Calculated properties

Formula	Space group	Case	Method	Remark	Result
B4As3P	#215	-	r²SCAN	-	Vickers hardness (empirical estimate) 21.93 GPa; longitudinal speed of sound in a polycrystal 8.527 km/s; transverse speed of sound in a polycrystal 5.550 km/s; elastic Debye temperature 767.4 K
GaIn5P4Sb2	#156	point defect V_{In}[0] (site 5 of 5), 36-atom cell	r²SCAN	doubtful	net spin moment of the cell 0.333 μB; largest spin moment on one atom 0.119 μB
AlMoSr2O6	#225	point defect V_{Sr}[0], 40-atom cell, from the pure elements	r2SCAN+rVV10	doubtful: it includes the strain energy of another functional's geometry	defect formation energy 4.99 eV
ZrK2F6	#15	point defect K_{i}[0], 54-atom cell	r²SCAN	-	net spin moment of the cell 1 μB; largest spin moment on one atom 0.345 μB